Calculated properties

1. Ti2NbRu3 (P4/mmm): r2SCAN meta-GGA quadrupole coupling size (Nb) 13.6 MHz, highest NQR line (Nb) 2.26 MHz
2. Ti2CuSn (P4/mmm): r2SCAN meta-GGA quadrupole coupling size (Cu) 26.4 MHz, highest NQR line (Cu) 13.2 MHz, field gradient Vzz (Sn) -12.0 ×10²¹ V/m², field gradient's asymmetry (Sn) 0.00
3. SrNi4In6 (I-42m): r2SCAN meta-GGA quadrupole coupling size (Ni) 8.84 MHz, highest NQR line (Ni) 4.57 MHz
4. La2RuInC (P4/mmm): r2SCAN meta-GGA quadrupole coupling size (Ru) 282 MHz, highest NQR line (Ru) 84.5 MHz, field gradient Vzz (In) -3.60 ×10²¹ V/m², field gradient's asymmetry (In) 0.00, quadrupole coupling size (In) 67.3 MHz, highest NQR line (In) 11.2 MHz
5. Ba2RuF8 (C2/m): r2SCAN meta-GGA quadrupole coupling size (Ru) 183 MHz, highest NQR line (Ru) 54.8 MHz
6. InGaRhS4 (Imma): r2SCAN meta-GGA quadrupole coupling size (Ga) 2.18 MHz, highest NQR line (Ga) 1.14 MHz, field gradient Vzz (Rh) -1.00 ×10²¹ V/m², field gradient's asymmetry (Rh) 0.22
7. LaPd2Al2 (I4/mmm): r2SCAN meta-GGA quadrupole coupling size (Pd) 38.0 MHz, highest NQR line (Pd) 11.4 MHz, field gradient Vzz (Al) -0.87 ×10²¹ V/m², field gradient's asymmetry (Al) 0.00, quadrupole coupling size (Al) 3.07 MHz, highest NQR line (Al) 0.921 MHz
8. MnVO(PO4) (P-1): r2SCAN+U quadrupole coupling size (V) 6.93 MHz, highest NQR line (V) 1.48 MHz, field gradient Vzz (P) 0.55 ×10²¹ V/m², field gradient's asymmetry (P) 0.51
9. ScGa2 (P6/mmm): r2SCAN meta-GGA quadrupole coupling size (Ga) 16.2 MHz, highest NQR line (Ga) 8.12 MHz
10. ZrMnSi (P-62m): r2SCAN meta-GGA quadrupole coupling size (Mn) 10.8 MHz, highest NQR line (Mn) 3.23 MHz
11. Sr2Pd3Zn (P63/mmc): r2SCAN meta-GGA quadrupole coupling size (Pd) 176 MHz, highest NQR line (Pd) 51.5 MHz, field gradient Vzz (Zn) -5.77 ×10²¹ V/m², field gradient's asymmetry (Zn) 0.00, quadrupole coupling size (Zn) 17.0 MHz, highest NQR line (Zn) 5.11 MHz
12. MgPaSbO6 (P-31c): r2SCAN meta-GGA quadrupole coupling size (O) 4.86 MHz, highest NQR line (O) 1.41 MHz
13. CaIrGa (Pnma): r2SCAN meta-GGA quadrupole coupling size (Ga) 20.4 MHz, highest NQR line (Ga) 10.5 MHz
14. TiNbAl6 (P4/mmm): r2SCAN meta-GGA quadrupole coupling size (Nb) 61.1 MHz, highest NQR line (Nb) 10.2 MHz
15. Mn4Ir7Ge6 (Im-3m): r2SCAN meta-GGA quadrupole coupling size (Ge) 39.9 MHz, highest NQR line (Ge) 6.65 MHz
16. Rb2ZnPu3O12 (P-1): r2SCAN+U quadrupole coupling size (Zn) 4.48 MHz, highest NQR line (Zn) 1.24 MHz